According to hybrid DFT (HSE06), a film with its surfaces parallel to the (110) planes of Cu2InZr (t ≈ 9 Å, outermost Cu atoms replaced with Ag) has a computed energy gap of 0.00 eV.
At the WC level, orthorhombic SnZr2 (space group Pnma) (remark: doubtful: it includes the strain energy of another functional's geometry) shows an E_form of -0.55 eV per atom.
According to hybrid DFT (HSE06), a film with its surfaces parallel to the (110) planes of Cu4RuY5 (t ≈ 7 Å, outermost Cu atoms replaced with Pd) has a computed energy gap of 0.00 eV.
According to DFT (r2SCAN), monoclinic Mg2NiO4Zn (space group Pm) has a maximum atom-resolved spin moment of 1.649 Bohr magnetons.
According to DFT (r2SCAN), a (1 0 0)-oriented surface of tetragonal Cu4HfZn4 (space group I4/mmm) (12.6 Å thick) has a DOS near EF (about ±0.2 eV) of 0.373 states/eV per atom.
According to DFT (r2SCAN), monoclinic ordered HfMo0.5W0.5O5 (space group Pm) has an E_form of -2.79 eV per atom.
At the r²SCAN+rVV10 level, the (001) surface of PbBiO2F (space group P21/m) (14.4 Å film) shows an E_surf of 0.60 J/m2.
According to hybrid DFT (HSE06), the (110) surface of ZrRuSb (space group F-43m) (19.9 Å film) has a work function Φ of 3.89 eV.
According to mTASK, a neutral scandium vacancy defect (11-fold site) in rhombohedral Ir2PtSc4 (space group R-3m) (periodic cell with 28 atoms) has a DOS near EF (about ±0.4 eV) of 0.510 states/eV per atom.
At the MS-B86bl level, orthorhombic PtTi5 (space group Cmmm) (remark: doubtful: it includes the strain energy of another functional's geometry) shows an E_form of -0.37 eV per atom.
At the DFT (PBEsol) level, the (101) surface of YCu4Al2 (space group I4/mmm) (7.9 Å film) (remark: doubtful) shows a DOS near EF (about ±0.2 eV) of 0.362 states/eV per atom.
According to DFT (LDA), a neutral interstitial boron atom in hexagonal Hf3Pt3Ti2 (space group P63/mcm) (periodic cell with 32 atoms) has a DOS near EF (about ±0.4 eV) of 0.962 states/eV per atom.